Simulation summary

DFT (r2SCAN) gives ordered Sn$_{0.75}$Si$_{0.25}$O$_2$ in P2/m a theoretical E$_g$^dir of 2.214 eV.
DFT (PBE) predicts that NaLiNb$_2$O$_6$ in R3 has a theoretical E$_g$^dir of 4.091 eV.
hybrid DFT (HSE06) predicts that rock-salt PbTe in Fm-3m has a theoretical E$_g$^dir of 1.065 eV. Experimentally, PbTe (Fm-3m) has a smallest direct gap of 0.32 eV (rocksalt, 300 K, direct).
PBE0@PBE gives InAlN2 in P3m1 (-1.5% uniaxial strain along [0001]) a theoretical E$_g$^dir of 2.500 eV. As measured, Al0.5In0.5N (alloy, wurtzite, P63mc) has an optical gap of 2.56 eV (film, sputtered on sapphire, degenerate n-type 10^20-10^21 cm-3, Burstein-Moss shifted).
HSE06@PBE predicts that GaAlN$_2$O$_8$ in C2 (+1.6% biaxial strain in the (001) plane) has a theoretical E$_g$^dir of 6.192 eV.
WC predicts that an atomically thin sheet of Ta$_2$MoS$_5$Se has a theoretical E$_g$^dir of 0.237 eV.
LAK gives Cs$_2$CdPbBr$_6$ in Fm$\bar{3}$m a theoretical E$_g$^dir of 3.402 eV.
HSE06@PBE gives ordered In$_{0.5}$Al$_{0.5}$Sb in Cm (+1.5% biaxial strain in the (010) plane) a theoretical E$_g$^dir of 0.893 eV.
DFT (PBE) gives Mo2S3Se in P3m1 (+1.5% uniaxial strain along [1-100]) a theoretical E$_g$^dir of 1.231 eV.
r²SCAN0 gives ordered Ge$_{0.2}$Si$_{0.8}$C in I$\bar{4}$m2 (on the lattice of PbSi4C5) a theoretical E$_g$^dir of 3.437 eV.
HSE06@PBE gives AlBN2 in P-3m1 (at 6 GPa) a theoretical E$_g$^dir of 2.776 eV.
HSEsol predicts that YSc$_2$InN$_4$ in Pmm2 (+0.8% biaxial strain in the (001) plane) has a theoretical E$_g$^dir of 1.762 eV.